Simulation summary

ordered Ba0.5Sr0.5O2 (C2/m), at 16 GPa by TASK => 50th-percentile optical transition energy 12.62 eV
1T-HfSe2, +1.12% shear strain between [11-20] and [1-100] by MACE-MPA-0+D3(BJ) (machine-learned potential) => strain-induced change in total energy 0.470 meV per atom, τ 0.561 GPa